First-principles data

Cu1 In1 O8 W2 in No. 3, neutral vacancy on the O sublattice (V_O) (site 2 of 4), supercell size: 24 atoms, reference: pure elements / r²SCAN / defect formation energy: 5.07 eV
(001) Mo1 Si1 Ti1 surface in No. 62, 4.0 Å thick / r²SCAN / mean distance to the nearest neighbour: 2.529 Å / distance between the film's outermost nuclei: 2.417 Å / shortest distance between two atoms: 2.491 Å
(11-20) Ba1 Ga1 Ge1 H1 surface in No. 156, 6.5 Å thick / HSE06 / distance between the film's outermost nuclei: 6.496 Å / shortest distance between two atoms: 1.634 Å
rutile-type ZrO2, F at the O position (F_O), dopant: F, 12.5% / WC (remark: doubtful: the moment doesn't fit the electron count, so bands are partly filled on this k-mesh) / net spin moment of the cell: 0.871 μB / largest spin moment on one atom: 0.292 μB
Fr2AgAuCl6 in I4/mmm, (100) surface, 7.2 Å film / PBEsol / ionization energy: 6.32 eV
FeCoAl2 in P4/mmm / MS-PBEl / density of states within about 0.4 eV of the Fermi level: 0.795 states/eV per atom / spin polarisation near the Fermi level: -4.94 % / largest spin moment on one atom: 0.054 μB
(001) monoclinic GeO2 surface in No. 14, 7.0 Å thick / PBEsol / surface energy: 1.26 J/m2
(11-20) As1 Ca1 Pt1 surface in No. 187, 8.4 Å thick / PBEsol / work function: 4.09 eV
Al1 As1 In2 P1 Sb1 in No. 6 / PET-OMAD-S (machine-learned potential) / energy of formation: -0.19 eV/atom
Mg3 Pb4 S7 in No. 166, neutral vacancy on the Mg sublattice (V_Mg) (site 1 of 2), supercell size: 42 atoms, reference: pure elements / LDA (remark: doubtful: it includes the strain energy of another functional's geometry) / defect formation energy: 3.89 eV
Nb2V3Fe in R-3m, Zn substituting for Fe, 1 in 4 / HSE06 (remark: doubtful: it includes the strain energy of another functional's geometry) / substitution energy: -0.22 eV
SrPtSb in P-6m2, (11-20) surface, 6.8 Å film / r²SCAN / density of states within about 0.2 eV of the Fermi level: 0.737 states/eV per atom
Cd1 Ge2 O6 Zn1 in No. 146 / SevenNet-l3i5+D3(BJ) (machine-learned potential) / energy of formation: -1.47 eV/atom
In2 Pd1 Sc1, thin film exposing the (001) face, slab thickness of about 11 Å, indexed in the ordered cell, In atoms nearest the surface replaced with Al / HSE06 / density of states within about 0.2 eV of the Fermi level: 0.465 states/eV per atom
Ag2 Ge1 Hg1 S3 Te1 in No. 8, P at the Te position (P_Te), 1 out of 4 / MS1 (remark: doubtful: it includes the strain energy of another functional's geometry) / substitution energy: 0.83 eV
Ge1 Pd4 Sn1 Zn2 in No. 123, Cd at the Zn position (Cd_Zn) (8-fold site), 1 out of 8 / PET-OMat-S (machine-learned potential) / substitution energy: 0.52 eV
Au2 Ca1 Se4 Si1 in No. 23 / r²SCAN / energy of formation: -0.75 eV/atom
As1 I1 Sr2, thin film exposing the (11-20) face, film thickness ~9 Å, plane indexed on the ordered lattice / r²SCAN / ionization energy: 3.56 eV
Ag1 Ir1 Mo1 W1, thin film exposing the (001) face, slab thickness of about 10 Å, indexed in the ordered cell, Mo atoms nearest the surface replaced with Ru / LDA / density of states within about 0.2 eV of the Fermi level: 1.153 states/eV per atom
Ag1 Ga1 Te2 in No. 160, neutral vacancy on the Ga sublattice (V_Ga), 28-atom supercell / PBEsol / density of states within about 0.4 eV of the Fermi level: 0.331 states/eV per atom
(10-11) As1 Li1 Sn1 surface in No. 166, 14.4 Å thick / GAM / surface energy: 0.21 J/m2
(10-10) Ag1 Al4 Ge2 La1 surface in No. 166, 4.9 Å thick / r²SCAN / work function: 4.48 eV
(100) Al5 Sc2 Zr1 surface in No. 139, 8.2 Å thick / HSE06 / calculated band gap: 0.00 eV
Ba4 Ca3 Sr2 in No. 12 / r²SCAN+SOC / density of states within about 0.2 eV of the Fermi level: 1.508 states/eV per atom